| formula | case | functional | remark | Gibbs free energy at 25 °C of the upper point relative to the lower point (points taken from the ωB97M-V barrier) [kJ mol⁻¹] |
|---|---|---|---|---|
| hydrolytic Si–O cleavage facilitated by aqueous H2PO4⁻ in a Si(OH)F2-OSiH3 cluster representing SiO2 | 3 further explicit waters, etchant at 1 mol/L, associative path | B3LYP-D4/C-PCM | this method missed its lab check | 32.5 |
| HF2⁻-mediated Ge–O cleavage of Ge(OH)3-OSi(OH)3, a cluster model of oxidized SiGe, in aqueous solution | 3 further explicit waters, etchant at 1 mol/L, associative path | B3LYP-D4/C-PCM | this method missed its lab check | 28.3 |
| the aqueous cleavage of the Si-O bond of Si(C2H5)(OH)2-OSiH3 (a cluster model of a low-k film or a silane's monolayer) by acid hydrolysis with H3O⁺ | 3 further explicit waters, etchant at 1 mol/L, associative path | B3LYP-D4/C-PCM | this method missed its lab check; probably too high, as the hydronium must stay beside the bond | 101.9 |
| HF2⁻ attack on a Sn(OH)3-OSn(OH)3 cluster representing SnO2 with Sn–O bond rupture in aqueous medium | 3 further explicit waters, etchant at 1 mol/L, a path on which the metal first binds the new group | B3LYP-D4/C-PCM | this method missed its lab check; the metal has fewer neighbors than in many solids, so may react far more easily than its film; the metal may hold too few waters; ωB97M-V's barriers on metals are below measured ones; forms with a further bridge, which can be much lower, were left out | 48.9 |
| aqueous cleavage of the Si-H bond of Si(SiH3)3-H (a cluster model of silicon) by OH⁻ with N(CH3)4⁺ | 3 further explicit waters, etchant at 1 mol/L, its parts already together, associative path | B3LYP-D4/C-PCM | this method missed its lab check | 84.4 |
| HF2⁻-mediated Hf–O bond breaking with NH4⁺ participation in the HfO2 model compound Hf(OH)3-OHf(OH)3 in water | 3 further explicit waters, etchant at 1 mol/L, its parts already together, a path on which the metal first binds the new group | B3LYP-D4/C-PCM | this method missed its lab check; the metal has fewer neighbors than in many solids, so may react far more easily than its film; the metal may hold too few waters; ωB97M-V's barriers on metals are below measured ones; forms with a further bridge, which can be much lower, were left out | 71.0 |
| neutral aqueous hydrolysis of Si(OH)2F–OSiH3 (a cluster mimicking SiO2) at the Si–O bond | 3 further explicit waters, in pure water, associative path | B3LYP-D4/C-PCM | this method missed its lab check | 59.2 |
| aqueous-phase attack of the HF2⁻ ion that cleaves the Si–N bond of Si(NHSiH3)2F-NHSiH3 (a cluster representing silicon nitride) | 3 further explicit waters, etchant at 1 mol/L, associative path | B3LYP-D4/C-PCM | this method missed its lab check; ωB97M-V's Si-N barriers are far below those from measured etch rates | 50.5 |
| the aqueous cleavage of the Sc-O bond of Sc(OH)2(H2O)-OSc(OH)2(H2O) (a cluster model of Sc2O3) by F⁻ | 3 further explicit waters, etchant at 1 mol/L, a path on which the metal first binds the new group | B3LYP-D4/C-PCM | this method missed its lab check; the metal has fewer neighbors than in many solids, so may react far more easily than its film; the metal may hold too few waters; ωB97M-V's barriers on metals are below measured ones; forms with a further bridge, which can be much lower, were left out | 41.0 |
| aqueous cleavage of the Si-O bond of SiH-O at a corner of the cage Si4O6, whose other corners bear H (a cluster model of hydrogen silsesquioxane) by OH⁻ | 3 further explicit waters, etchant at 1 mol/L, associative path | B3LYP-D4/C-PCM | this method missed its lab check; rough, as its top isn't a saddle | 38.8 |
| the aqueous oxidation of the Ge-Si bond of GeH2(SiH3)-SiH3 (a cluster model of SiGe) by H2O2 with F⁻ | 3 further explicit waters, etchant at 1 mol/L, its parts already together, multistep oxidation | B3LYP-D4/C-PCM | this method missed its lab check; ωB97M-V's barriers for Ge and SiGe are far above those from measured etch rates | 102.7 |
| aqueous GaCl2(H2O)-SbH2 + HCl reaction (Ga–Sb cleavage, GaSb cluster model) | 3 further explicit waters, etchant at 1 mol/L, its parts already together, a path on which the metal first binds the new group | B3LYP-D4/C-PCM | this method missed its lab check; the metal has fewer neighbors than in many solids, so may react far more easily than its film; the metal may hold too few waters; ωB97M-V's barriers on metals are below measured ones | 66.4 |
| breaking of the silicon-silicon bond in Si(SiH3)2(OH)-SiH3 (a molecular model of silicon) by liquid water | 4 further explicit waters, in pure water, associative path | B3LYP-D4/C-PCM | this method missed its lab check | 118.0 |
| aqueous Ga(OH)2(H2O)-PH2 + HF reaction (Ga–P cleavage, GaP cluster model) | 6 further explicit waters, etchant at 1 mol/L, a path on which the metal first binds the new group | B3LYP-D4/C-PCM | this method missed its lab check; the metal has fewer neighbors than in many solids, so may react far more easily than its film; the metal may hold too few waters; ωB97M-V's barriers on metals are below measured ones | 63.5 |
| aqueous cleavage of the Al-N bond of Al(OH)2(H2O)-NHAl(OH)2(H2O) (a cluster model of AlN) by H2O2 (keeping its O-O bond) | 3 further explicit waters, etchant at 1 mol/L, a path on which the metal first binds the new group | B3LYP-D4/C-PCM | this method missed its lab check; the metal has fewer neighbors than in many solids, so may react far more easily than its film; the metal may hold too few waters; ωB97M-V's barriers on metals are below measured ones; forms with a further bridge, which can be much lower, were left out | 68.3 |
| the aqueous oxidation of the Si-H bond of Si(GeH3)(SiH3)(OH)-H (a cluster model of SiGe) by HO2⁻ | 3 further explicit waters, etchant at 1 mol/L, multistep oxidation | B3LYP-D4/C-PCM | this method missed its lab check | 64.0 |